Benchmark for NaCl-type RbBr

LO phonon: calculated: revPBE 108 cm⁻¹; DFT-PBE 116 cm⁻¹; r2SCANh 125 cm⁻¹; DFT-HSE06 120 cm⁻¹; BLYP 111 cm⁻¹; DFT (LDA) 132 cm⁻¹; PBE0 120 cm⁻¹; HSEsol 125 cm⁻¹; r2SCAN0 126 cm⁻¹; HSE06+D3 132 cm⁻¹; B3LYP 116 cm⁻¹; DFT-r2SCAN 124 cm⁻¹; DFT-PBEsol 122 cm⁻¹; PBE+D3 124 cm⁻¹ | expt.: 3.804 THz, or 126.9 cm⁻¹; 127 cm⁻¹ (infrared reflectivity oscillator fit)
TO phonon: calculated: HSE06+D3 96.4 cm⁻¹; DFT-r2SCAN 88.1 cm⁻¹; LAK 98 cm⁻¹; HSEsol 87 cm⁻¹; PET-MAD, harmonic, on a structure that the potential relaxed and DFT didn't 87.3 cm⁻¹; DFT (LDA) 99.3 cm⁻¹; PBE0 79.7 cm⁻¹; DFT-HSE06 79.6 cm⁻¹; optB86b-vdW 92.9 cm⁻¹; vdW-DF2 90.2 cm⁻¹; DFT-PBEsol 85.2 cm⁻¹; rVV10 95.9 cm⁻¹; optB88-vdW 94.3 cm⁻¹; revPBE 63.1 cm⁻¹ | expt.: 88 cm⁻¹ (infrared reflectivity oscillator fit)
Shear modulus: calculated: DFT (LDA) 8.19 GPa; rVV10 7.36 GPa; PBE0 6.67 GPa; r2SCANh 7.1 GPa; RPBE 5.31 GPa; DFT-HSE06 6.68 GPa; PET-OMAD-S (machine-learned potential) 6.79 GPa; vdW-DF2 7.12 GPa; DFT-PBEsol 6.95 GPa; HSE06+D3 7.42 GPa; MS2 7.03 GPa; DFT-PBE 6.34 GPa; PBE+D3 6.8 GPa; DFT-r2SCAN 7.07 GPa | expt.: 6.5 GPa (298 K, Hill average of single-crystal elastic constants, ultrasonic); 6.35 GPa (rock salt, single crystal, 300 K, Hill average of measured single-crystal constants, ultrasonic pulse)